Simulation summary

Q: What does DFT-r2SCAN give for interstitial H in amorphous InGaZnO4 (cooled at 3 K/ps) (168-atom sample no. 2) (remark: a learned potential made the glass; not checked against measurements)?
A: The site-averaged energy over all O sites above the lowest-energy form found, q = +1 is 0.80 eV and the energy scatter (1σ) over all O sites, charge +1 is 0.35 eV.

Task: estimate the HSE06-D3//r²SCAN+rVV10 result for AlCl3 adsorbed on dried amorphous SiO2, with strained, exposed Si and 1.4 free OH per nm² (coverage 0.69 per nm², intact) (remark: the same calculation in r2SCAN+rVV10 missed its lab check; one small patch, and a learned potential made the glass; counts from the monomer, though the vapour can be largely dimers; the surface is metastable, as it has a lower form; at best metastable, as a reacted form is lower in r2SCAN+rVV10).
Answer: adsorption energy (negative if bound) -1.67 eV

Q: What does harmonic transition-state theory on optB88-vdW//rev-vdW-DF2 give for the SiHF2* → SiHF* + F* step on the Si-terminated IrSi(011) slab (axes b < a < c) (remark: the same calculation in rev-vdW-DF2 missed its lab check on barriers; the saddle has no imaginary mode on a rigid slab; the barrier may be far too high, as the path may not begin at the reactant's lowest pose)?
A: The log10 of the rate constant of the forward reaction in s⁻¹ at 200 °C is 9.1, the log10 of the rate constant of the forward reaction in s⁻¹ at 300 °C is 9.7, the log10 of the rate constant of the forward reaction in s⁻¹ at 400 °C is 10.2 and the 300 °C reverse rate constant per site at unit coverages, log10(k/s⁻¹) is 7.5.

Task: estimate the rev-vdW-DF2 result for Al/Sc-terminated Al3Sc(111) with adsorbed HBr (remark: some starts fell apart, so it may be short-lived).
Answer: ZPE change on adsorption 0.03 eV, net Bader charge of the adsorbate -0.06 e, adsorption-induced work function shift Δφ for a surface area of 1.16 nm² per adsorbate -0.34 eV and top harmonic vibrational frequency of the adsorbed species 2330 cm⁻¹